Calculated properties

We ran r²SCAN+D4 on CuTe (space group P3m1) and found that its compression modulus is 42 GPa.